At the r²SCAN level, Fe2RhIr in P4/mmm, No. 123 shows a bare intraband plasma frequency ħω_p of 2.06 eV, a lowest plasmon energy ħω_pl of 19.49 eV, a solar energy absorption of an opaque layer of 35 %, a visible transmittance T_vis at a film thickness of 10 nm of 8 %, a width of the hyperbolic frequency range of 0.00 eV and an average interband dielectric loss factor ε″ over the 800–2500 nm band of 48.

At the r2SCAN+U+rVV10 level, CaCo4(TeO3)4Cl2 in C2/c, No. 15 shows an abs(CQ) for Cl of 10.1 MHz and a highest zero-field quadrupole resonance frequency of the Cl nuclei of 5.62 MHz.

According to r²SCAN, Zn3In2O6 in P2_1/m, No. 11 has an O 2p PDOS per atom integrated over occupied states of 5.1 and an occupied O 2p band centre relative to the VBM of -2.66 eV.

According to HSE, Li4Pt2PbSn in P-4m2, No. 115 has a calculated band gap of 0.00 eV.

According to r2SCAN+U, Tutton salt Rb2Mn(SeO4)2·6H2O has an abs(CQ) for Mn of 23.1 MHz, a highest zero-field quadrupole resonance frequency of the Mn nuclei of 6.73 MHz, an EFG tensor eigenvalue Vzz for Se of -1.57 ×10²¹ V/m² and an electric field gradient asymmetry η at the selenium nucleus of 0.63.

According to r2SCAN+rVV10, C6H11Cl2N3O10 in P-1 has a CBM effective mass of 18.00 mₑ.

According to r²SCAN, SmCo2Ge2 in I4/mmm, No. 139 has a closest Co–Ge contact distance of 2.34 angstrom and a closest Sm–Ge contact distance of 3.15 angstrom.

At the r2SCAN+U level, Cr2PaMoO8 in C2, No. 5 shows an average net Bader charge per Cr atom of 1.89 e, an average net Bader charge per Pa atom of 3.01 e, an average net Bader charge per Mo atom of 2.62 e and an average net Bader charge per O atom of -1.18 e.

At the r2SCAN+U level, Eu2FeSbO7 in Imma, No. 74 shows a net magnetization of 1.09 Bohr magnetons per atom.

At the r²SCAN level, GdAg2Zn3 in P6/mmm, No. 191 shows a bare intraband plasma frequency ħω_p of 4.94 eV, a lowest principal unscreened plasma frequency of 4.88 eV, a lowest plasmon energy ħω_pl of 11.65 eV, a quasi-static Q_LSPR (−ε1/ε2) at 633 nm of 0.87, a solar energy absorption of an opaque layer of 33 % and a visible transmittance T_vis at a film thickness of 10 nm of 41 %.

At the r²SCAN level, Sr2(OH)2IBr in Cm shows an average net Bader charge per Sr atom of 1.62 e, an average net Bader charge per O atom of -1.37 e, an average net Bader charge per H atom of 0.55 e, an average net Bader charge per I atom of -0.78 e and an average net Bader charge per Br atom of -0.83 e.

According to r2SCAN shifted to the HSE06 gap with spin–orbit coupling, LaBi3S6 in P2_1/m, No. 11 has a calculated E_onset − Eg of 0.18 eV, a direct absorption onset at α = 10 μm⁻¹ of 2.10 eV, a direct absorption coefficient at 589 nm of 10 per μm and an ideal solar cell efficiency for a 0.5 μm thick absorber with direct absorption only of 26.7 %.

At the r2SCAN+rVV10 level, CaLaCuTeS2 in Cmcm, No. 63 shows a closest Cu–S contact distance of 2.31 angstrom, a closest Cu–Te contact distance of 2.63 angstrom, a closest La–S contact distance of 2.87 angstrom and a closest Ca–S contact distance of 2.91 angstrom.

According to r²SCAN, Mo2RhPd in P4/mmm, No. 123 has a plasma energy of 6.20 eV, a Fermi-surface rms average of vF of 5.46 ×10⁵ m/s, a ρλ of 7.96 ×10⁻¹⁶ Ω m², a ħω_p,min of 4.95 eV, a maximum Drude plasma frequency of 6.73 eV and a resistivity scaling figure of merit ρλ for the best axis of 6.73 ×10⁻¹⁶ Ω m².

According to r2SCAN shifted to the HSE06 gap, Li4PmHo3Se8 in R-3m (remark: 4f levels left out) has a calculated E_onset − Eg of 1.07 eV, a direct absorption onset at α = 10 μm⁻¹ of 3.46 eV, a direct absorption coefficient at 589 nm of 0.00 per μm and an ideal solar cell efficiency for a 0.5 μm thick absorber with direct absorption only of 2.6 %.

According to r2SCAN+U, CrNb2O6 in C2/m, No. 12 has an electron effective mass along [010] of 1.4 mₑ, a me* at 13° from the (100) plane normal of 4.2 mₑ and an electron effective mass in a direction tilted 13 degrees from the c axis of 8.8 mₑ.